Computed values

Compound & Space group & Theory & Result \\
\hline
PdPtS₂ & Pmna, no. 53 & r2SCAN meta-GGA & NN Pt–S separation 2.32 Å; NN Pd–S separation 2.33 Å \\
ZnCr₂TiO₆ & R3, no. 146 & r²SCAN+U & NN Ti–O separation 1.89 Å; NN Zn–O separation 1.96 Å; NN Cr–O separation 1.97 Å \\